First-principles data

an O vacancy with added NH near the interface of amorphous SiO2 on amorphous InGaZnO4 (model 2), 0.5 Å into the amorphous InGaZnO4 from interface 1 by HSE06 hybrid DFT (remark: one site in one model; includes a wider rearrangement of the stack; a lower structure may be missing; not checked against measurements) -> binding energy E$_B$ w.r.t. an isolated NH radical (E$_F$ = (E$_C$ + E$_V$)/2 in a-InGaZnO$_4$, positive means bound) 2.61 eV, NH binding energy referenced to the isolated radical (E$_F$ at the conduction band edge E$_C$ of amorphous InGaZnO$_4$, positive if favorable) 5.23 eV
single oxygen vacancy with an added NH unit near the amorphous Al$_2$O$_3$/amorphous InGaZnO$_4$ heterointerface, d$_{int}$ = 2.4 Å (in a-InGaZnO$_4$, from interface #1) by HISS (remark: one site in one model; a nearby site is lower; a lower state of another sort isn't counted; a lower structure may be missing; not checked against measurements) -> NH-radical binding energy (bound if >0), q = +2 before and after binding 1.82 eV, BE w.r.t. free NH radical (E$_F$ at amorphous InGaZnO$_4$ VB maximum, positive = bound) 1.82 eV, binding energy E$_B$ w.r.t. an isolated NH radical (E$_F$ = (E$_C$ + E$_V$)/2 in a-InGaZnO$_4$, positive means bound) 2.21 eV
single oxygen vacancy with an added NH unit near the amorphous Al$_2$O$_3$/amorphous In$_3$GaZn$_2$O$_8$ heterointerface, d$_{int}$ = 0.4 Å (in a-Al$_2$O$_3$, from interface #1) by r2SCAN meta-GGA (remark: one site in one model; a lower structure may be missing; not checked against measurements) -> BE w.r.t. free NH radical (E$_F$ at amorphous In$_3$GaZn$_2$O$_8$ VB maximum, positive = bound) 0.19 eV, binding energy E$_B$ w.r.t. an isolated NH radical (E$_F$ = (E$_C$ + E$_V$)/2 in a-In$_3$GaZn$_2$O$_8$, positive means bound) 1.37 eV, NH binding energy referenced to the isolated radical (E$_F$ at the conduction band edge E$_C$ of amorphous In$_3$GaZn$_2$O$_8$, positive if favorable) 2.55 eV
an O vacancy with added NH near the interface of amorphous HfO2 on amorphous In2O3, 6.5 Å into the amorphous In2O3 from interface 1 by r2SCAN meta-GGA (remark: one site in one model; a lower structure may be missing; the passivant doesn't stay bonded at the defect; not checked against measurements) -> NH-radical binding energy (bound if >0), q = +2 before and after binding 2.66 eV, BE w.r.t. free NH radical (E$_F$ at amorphous In$_2$O$_3$ VB maximum, positive = bound) 2.66 eV, binding energy E$_B$ w.r.t. an isolated NH radical (E$_F$ = (E$_C$ + E$_V$)/2 in a-In$_2$O$_3$, positive means bound) 2.70 eV
O vacancy with added NH near the interface of amorphous Al2O3 on bixbyite In2O3(001), d$_{int}$ = 0.1 Å (in a-Al$_2$O$_3$, from interface #1) by r2SCAN meta-GGA (remark: one site in one model; a nearby site is lower; a lower state of another sort isn't counted; a lower structure may be missing; not checked against measurements) -> binding energy (positive if bound) relative to a free NH radical (Fermi level at the VBM of bixbyite In2O3) 0.95 eV, binding energy (positive if bound) relative to a free NH radical (Fermi level at mid-gap of bixbyite In2O3) 1.99 eV, binding energy (positive if bound) relative to a free NH radical (Fermi level at the CBM of bixbyite In2O3) 3.66 eV
single oxygen vacancy with an added NH unit near the amorphous HfO$_2$/amorphous In$_3$GaZn$_2$O$_8$ heterointerface, d$_{int}$ = 0.5 Å (in a-In$_3$GaZn$_2$O$_8$, from interface #1) by HSE06 hybrid DFT (remark: one site in one model; the passivant doesn't stay bonded at the defect; not checked against measurements) -> NH-radical binding energy (bound if >0), q = +1 before and after binding 3.78 eV
single oxygen vacancy with an added NH unit near the amorphous Al$_2$O$_3$/amorphous InGa$_3$Zn$_2$O$_8$ heterointerface, d$_{int}$ = 0.3 Å (in a-InGa$_3$Zn$_2$O$_8$, from interface #1) by r2SCAN meta-GGA (remark: one site in one model; the passivant doesn't stay bonded at the defect; not checked against measurements) -> NH-radical binding energy (bound if >0), q = +1 before and after binding 3.45 eV